Simulation summary

According to LDA, tetragonal AlCo (P4/mmm, No. 123) has a calculated density of 6.508 g/cc, an average nearest-neighbor distance ⟨d_NN⟩ of 2.424 Å, an average distance from Al to its 12 nearest neighbors of 2.549 Å and an average distance from Co to its 12 nearest neighbors of 2.549 Å. When AlCo (Pm-3m) is measured, the density is 6.1 g/cm³.

According to PBEsol, rhombohedral AlGaLa2O6 (R-3, No. 148) has a calculated density of 6.950 g/cc, an average nearest-neighbor distance ⟨d_NN⟩ of 2.014 Å, an a-axis lattice constant of 5.439 Å, a c of 13.16 Å, an average distance from Ga to its 6 nearest neighbors of 1.973 Å and an average distance from Al to its 6 nearest neighbors of 1.902 Å.

According to PBEsol, tetragonal FeMnNi2Pt4 (I4/mmm, No. 139) has a calculated density of 15.76 g/cc, an average nearest-neighbor distance ⟨d_NN⟩ of 2.641 Å, an a-axis lattice constant of 5.392 Å, a c of 7.310 Å, an average distance from Ni to its 12 nearest neighbors of 2.659 Å and an average distance from Pt to its 12 nearest neighbors of 2.659 Å.

At the r2SCAN+D3(BJ) level, orthorhombic MoNbSe8W2 (Pmm2, No. 25) shows a calculated density of 7.896 g/cc, an average nearest-neighbor distance ⟨d_NN⟩ of 2.535 Å, an a-axis lattice constant of 3.342 Å, a cell parameter along the b axis of 12.92 Å, a c of 5.787 Å and an average distance from Mo to its 6 nearest neighbors of 2.537 Å.

According to rev-vdW-DF2, hexagonal B3GaIn2N6 (P-6, No. 174) has a calculated density of 4.322 g/cc, an average nearest-neighbor distance ⟨d_NN⟩ of 1.605 Å, an a-axis lattice constant of 5.128 Å, a c of 7.015 Å, an average distance from B to its 3 nearest neighbors of 1.501 Å and an average distance from Ga to its 3 nearest neighbors of 1.779 Å.

According to PBE, monoclinic Li2NaO6Rh3 (C2/m, No. 12) has a calculated density of 5.967 g/cc, an average nearest-neighbor distance ⟨d_NN⟩ of 2.103 Å, an a-axis lattice constant of 5.394 Å, a cell parameter along the b axis of 9.322 Å, a c of 5.214 Å and a β (conventional cell) of 110.4 degrees.

According to r2SCAN, orthorhombic Bi2CdO6 (Pmn2_1, No. 31) has a calculated density of 8.100 g/cc, an average nearest-neighbor distance ⟨d_NN⟩ of 2.119 Å, an a-axis lattice constant of 8.007 Å, a cell parameter along the b axis of 5.785 Å, a c of 5.544 Å and an average distance from Cd to its 6 nearest neighbors of 2.334 Å.

According to PBEsol, trigonal Al2As9Ga4In6N3 (P3m1, No. 156) has a calculated density of 5.423 g/cc, an average nearest-neighbor distance ⟨d_NN⟩ of 2.354 Å, an a-axis lattice constant of 3.953 Å, a c of 39.32 Å, an average distance from As to its 4 nearest neighbors of 2.491 Å and an average distance from N to its 4 nearest neighbors of 2.292 Å.

At the PBE level, monoclinic Ge3Si5 (Pm, No. 6) shows a calculated density of 3.455 g/cc, an average nearest-neighbor distance ⟨d_NN⟩ of 2.384 Å, an a-axis lattice constant of 5.553 Å, a cell parameter along the b axis of 3.939 Å, a c of 7.874 Å and a β (conventional cell) of 90.01 degrees.

At the r2SCAN level, monoclinic AsCd2P3 (C2, No. 5) shows a calculated density of 4.699 g/cc, an average nearest-neighbor distance ⟨d_NN⟩ of 2.358 Å, an a-axis lattice constant of 9.136 Å, a cell parameter along the b axis of 7.678 Å, a c of 4.539 Å and a β (conventional cell) of 119.3 degrees.

According to PBEsol, monoclinic KN9Na2 (C2/m, No. 12) has a calculated density of 1.812 g/cc, an average nearest-neighbor distance ⟨d_NN⟩ of 1.540 Å, an a-axis lattice constant of 6.574 Å, a cell parameter along the b axis of 11.42 Å, a c of 5.577 Å and a β (conventional cell) of 112.4 degrees.

At the r2SCAN level, rhombohedral Ga3O6Sc (R3, No. 146) shows a calculated density of 5.689 g/cc, an average nearest-neighbor distance ⟨d_NN⟩ of 1.948 Å, an a-axis lattice constant of 5.085 Å, a c of 13.69 Å and an average distance from Ga to its 6 nearest neighbors of 2.013 Å.

According to PBEsol, monoclinic GeN6Si2Zn3 (C2/m, No. 12) has a calculated density of 6.372 g/cc, an average nearest-neighbor distance ⟨d_NN⟩ of 1.990 Å, an a-axis lattice constant of 4.968 Å, a cell parameter along the b axis of 8.607 Å, a c of 5.251 Å and a β (conventional cell) of 108.3 degrees.

According to PBEsol, triclinic HfO8Ti2Zr (P-1, No. 2) has a calculated density of 5.975 g/cc, an average nearest-neighbor distance ⟨d_NN⟩ of 1.968 Å, an a-axis lattice constant of 4.738 Å, a cell parameter along the b axis of 5.603 Å, a c of 5.619 Å and an average distance from Ti to its 6 nearest neighbors of 1.972 Å.

According to PBE, Zn8La4C4AsP3 (I4mm) has a calculated density of 5.731 g/cc, an average nearest-neighbor distance ⟨d_NN⟩ of 2.291 Å, an a-axis lattice constant of 7.986 Å, a c of 11.76 Å, an average distance from P to its 8 nearest neighbors of 2.855 Å and an average distance from As to its 8 nearest neighbors of 2.899 Å.

According to PBEsol, tetragonal MoO6W (P4mm, No. 99) has a calculated density of 5.596 g/cc, an average nearest-neighbor distance ⟨d_NN⟩ of 1.817 Å, an a-axis lattice constant of 5.304 Å, a c of 3.963 Å, an average distance from W to its 6 nearest neighbors of 1.927 Å and an average distance from Mo to its 6 nearest neighbors of 1.921 Å.